DFT results

| Crystal | System | Functional | Remark | Work function of the uncoated surface [eV] |
|---|---|---|---|---|
| clean ZrN(100) | ordered monolayer of the phosphonic acid C4H11O3P (R-PO(OH)2 → RPO3H* + ½ H2, R = butyl), 3.18 molecules per square nanometre, with 1 in the computational cell | optB88-vdW on rev-vdW-DF2 geometries | not checked against measurements; noisy by about 0.05 eV | 2.70 |
| Ir(111) (clean surface) | ordered monolayer of the alkyne C6H10 (R-C≡CH → RCC* + ½ H2, R = butyl), 3.93 molecules per square nanometre, with 1 in the computational cell | BEEF-vdW on rev-vdW-DF2 geometries | not checked against measurements | 5.72 |
| Al(111) (clean surface) | ordered monolayer of the sulfonic acid C4H10O3S (R-SO3H → RSO3* + ½ H2, R = butyl), 3.63 molecules per square nanometre, with 1 in the computational cell | optB88-vdW on rev-vdW-DF2 geometries | not checked against measurements; noisy by about 0.05 eV | 4.22 |
| bare Cu(110) | ordered monolayer of the thiol C10H5F17S (R-SH → RS* + ½ H2, R = 1H,1H,2H,2H-perfluorodecyl), 2.79 molecules per nm², 1 per cell | BEEF-vdW on rev-vdW-DF2 geometries | not checked against measurements | 4.67 |